Simulation summary

dicobalt boride(101) (I4/mcm, no. 140); r²SCAN; E_vac − E_F 4.41 eV
manganese monosulfide (P63/mmc, no. 194); r²SCAN+rVV10; maximum local magnetic moment 4.21 Bohr magnetons; volume magnetization μ_0M 0.00 T; FM stabilisation energy against the most favourable competing order -236 meV per magnetic atom; vs expt.: MnS (α, Fm-3m): ordered moment 5 μB (for Mn, 4.2 K)
MoLuGe (Pnma, no. 62); r²SCAN; ΔH_f -0.57 eV atom⁻¹
TiGeSi(010) (Cmcm, no. 63); r²SCAN; γ_surf 1.16 J m⁻²
GaGeO6C (Pmmn, no. 59); r²SCAN+rVV10 (remark: the magnetic order is undecided); maximum local magnetic moment 0.59 Bohr magnetons; volume magnetization μ_0M 0.10 T; FM stabilisation energy against the most favourable competing order 0.0 meV per magnetic atom
AlGa2B3 (P-1, no. 2); r²SCAN; volumetric mass density 4.35 g/cm^3; decomposition energy ΔE_d (compound minus competing phases) 89 meV atom⁻¹; cohesive energy 4.59 eV atom⁻¹; density of states at the Fermi level 0.19 per eV per atom
ThRa2O4 (Pbam, no. 55); HSE; mean atomic volume 20.4 A^3/atom
Sn3Si3Bi (P1); r²SCAN; mean atomic volume 30.0 A^3/atom
VNb16TiCr2O14 (P4/mmm, no. 123); GGA-PBEsol; bulk modulus 243 GPa
AlTi3N (Cmcm, no. 63); r²SCAN; mean atomic volume 13.8 A^3/atom
Ti3NbMn6Al2 (P3m1), (10-13) surface; r²SCAN; γ_surf 2.16 J m⁻²
Co4Ni (P21/m); r²SCAN; mean atomic volume 10.6 A^3/atom